the Rh3Ru/Ru/Pt(111) surface was studied in RPBE with the computational hydrogen electrode, where its ORR overpotential equals 1.51 V.
Within RPBE with the computational hydrogen electrode, Pt/Pd(111) at −1.5% strain is found to have an ORR overpotential of 0.490 V and a HER overpotential of 0.22 V.
the Pt/Ir/Pd(111) slab with an applied strain of −1.3% was studied in RPBE with the computational hydrogen electrode, where its ORR overpotential equals 0.579 V and its HER overpotential equals 0.12 V.
Rh3Ag on Ir(111) with an applied strain of −1% was studied in RPBE with the computational hydrogen electrode, where its ORR overpotential equals 1.14 V.
Within RPBE with the computational hydrogen electrode, a monolayer Pt skin over 1 ML of Rh on Pt(111) is found to have an ORR overpotential of 0.529 V and a HER overpotential of 0.05 V.